monoclinic SrBe$_{6}$ON$_{4}$ (space group C2/c, no. 15) | HSE06 | computed smallest direct gap 4.61 eV | bandgap calculated with spin–orbit coupling (SOC) 4.51 eV
GaAs | HSE06 | computed smallest direct gap 1.36 eV | bandgap calculated with spin–orbit coupling (SOC) 1.24 eV | computed E$_{g}$^dir (with SOC) 1.24 eV; vs measured: band gap 1.43 eV (bulk), band gap 1.42 eV (cubic, direct)
DyOI (space group P4/nmm) | HSE06 (remark: 4f levels left out) | computed smallest direct gap 4.66 eV | bandgap calculated with spin–orbit coupling (SOC) 4.14 eV | computed E$_{g}$^dir (with SOC) 4.31 eV
monoclinic CuSbBO$_{5}$ (space group C2/c, no. 15) | HSE06 | computed smallest direct gap 3.69 eV | bandgap calculated with spin–orbit coupling (SOC) 3.60 eV
orthorhombic Ba$_{5}$Ga$_{6}$O$_{14}$ (space group Cmc2$_{1}$, no. 36) | HSE06 | computed smallest direct gap 4.64 eV | bandgap calculated with spin–orbit coupling (SOC) 4.56 eV
monoclinic BaLaAlS$_{4}$ (space group P2$_{1}$/m, no. 11) | HSE06 | computed smallest direct gap 2.86 eV | bandgap calculated with spin–orbit coupling (SOC) 2.61 eV
tetragonal K$_{2}$Cm$_{2}$Ti$_{3}$O$_{10}$ (space group I4/mmm, no. 139) | r²SCAN | computed smallest direct gap 2.31 eV
Cs2Li3GaSe4 (space group Ibam) | HSE06 | computed smallest direct gap 3.75 eV | bandgap calculated with spin–orbit coupling (SOC) 3.66 eV
monoclinic Na$_{2}$CuP$_{2}$O$_{7}$ (space group P2$_{1}$/c, no. 14) | HSE06 | computed smallest direct gap 4.44 eV
monoclinic Np(SeO$_{3}$)$_{2}$ (space group P2$_{1}$/c, no. 14) | HSE06 | computed smallest direct gap 3.51 eV
tetragonal MgHg$_{4}$Se$_{5}$ (space group I-4m2, no. 119) | GW (G0W0@HSE06) | computed smallest direct gap 0.56 eV | quasiparticle residue at the top of the valence band 0.72 | Z factor at the conduction band edge 0.75
Li2CaNpF8 (space group C2) | HSE06 | computed smallest direct gap 4.07 eV